{"compound": "amorphous SiO2 with 4.1 OH per nm²", "system": "band of the antisymmetric N-C stretch of CH2 bonded to C and N (mixed with the rock of CH3 bonded to C; rock of CH2 bonded to C and N; one mode per cell) at the reacting site after the step O-H* + SiMe3(NEt2) → O-SiMe2(NEt2)* + CH4, 1.5 nm² cell", "method": "r²SCAN+rVV10", "remark": "such values missed their lab check in r2SCAN+rVV10; one small patch, and a learned potential made the glass; the product may have lower forms", "harmonic vibrational wavenumber ν̃ [cm⁻¹]": 1164}
{"compound": "4H-SiC", "space_group": "P63mc", "system": "C on Si's site next to S on C's site, 4H polytype, charge +1, spin 1/2, on the hexagonal site of C and the quasi-cubic site of Si, about Cs symmetry, nucleus: C with 1 C at 1.56 Å and 3 Si at 1.89 to 1.96 Å, 1.56 Å from the atom with the most spin, mean of 2 alike", "method": "r²SCAN on HSE06 geometries", "remark": "in a test radical the isotropic part was over 25% off the all-electron value", "A_iso(¹³C) [MHz]": -13.7, "¹³C anisotropic hyperfine parameter b (A∥ = a + 2b) [MHz]": 1.40}